Computed values

ωB97M-V//ωB97X-D3(BJ) run on protonolysis reaction SiI3CH3(g) + HI(g) → SiI4(g) + CH4(g) finished: reaction enthalpy at 298 K = -53.6 kJ/mol, Gibbs energy of reaction at 100 °C and 1 bar = -44.7 kJ/mol, Gibbs energy of reaction at 200 °C and 1 bar = -41.5 kJ/mol, Gibbs energy of reaction at 300 °C and 1 bar = -38.0 kJ/mol, Gibbs energy of reaction at 400 °C and 1 bar = -34.2 kJ/mol
r2SCAN+rVV10 with PBEsol's Born charges and ε∞ run on (Nd, H) co-doped rutile TiO2 (1 Ti-site Nd and 1 interstitial H in 16 f.u.), lowest-energy arrangement identified, unstressed, P1, a ≤ b in the ideal rutile setting, single-domain constant-strain response at 0 K (remark: this method missed its lab check; the rutile cell is partly reconstructed; the rutile cell can't hold a distortion that may lower it; seems to include a switch that may be irreversible; the cell is polar, so this may be a frozen ferroelectric's response; undoped rutile TiO2 comes out much too soft) finished: permittivity between fields of ±1 MV/cm (along c) = 265, polarization induced by 1 MV/cm (along c, in the stiffer sense) = 14.54 μC/cm², energy density stored at 1 MV/cm (along c, in the stiffer sense) = 6.76 J/cm³, polarization induced by 1 MV/cm (along c, in the softer sense) = 32.24 μC/cm², energy density stored at 1 MV/cm (along c, in the softer sense) = 12.70 J/cm³